Formula; Case; Functional; Remark; Result
NF₃ on the bare platinum (111) surface; coverage 0.94 per nm², intact; r2SCAN+rVV10; at best metastable, as a reacted form is lower in r2SCAN+rVV10; "shortest interfacial N-Pt bond, adsorbate N to substrate Pt 2.26 Å; largest Δd(F-N) on adsorption -0.004 Å"
single O_Al defect 4.0 Å beneath the Al-terminated Al₃Ta(110) surface; O relaxes off the site; r2SCAN+rVV10 on rescaled rev-vdW-DF2 geometries; the same calculation in rev-vdW-DF2 missed its lab check on pure metals; E_sub (O from H₂O(g) − H₂(g), Al to Al(s)) 2.30 eV